Computed values

revTPSS gives a neutral Se-on-S antisite defect in Cd2Hg2SSe3 (R3m) (32-atom supercell, referenced to the pure elements) (remark: doubtful: it includes the strain energy of another functional's geometry) a ΔEf of 0.01 eV.